Calculated properties

C on Si's site with added H near the interface of nitrided SiO2 on the polar faces of 4H-SiC (0.7 Å into the 4H-SiC from interface 1, the Si face, (0001), of 4H-SiC against nitrided SiO2) was studied in hybrid DFT (HSE06) (remark: one site in one model; the passivant doesn't stay bonded at the defect), where its net spin moment, q = +1 equals 0.00 μ_B.

Within hybrid DFT (HSE06), a N_3≡Ge configuration, Ge substituting for the dangling-bond Ga, near the interface of Si3N4 on the polar Al0.25Ga0.75N faces (0.6 Å from interface 1 on the Al0.25Ga0.75N side, metal-face Al0.25Ga0.75N(0001) in contact with Si3N4) (remark: one site in one model) is found to have a net spin moment, q = -2 of 0.00 μ_B, a length of the shortest bond formed by the Ge atom, with N, charge state -2 of 2.063 Å and a net atomic charge on the Ge atom from IAO population analysis, charge state -2 of 0.55 e.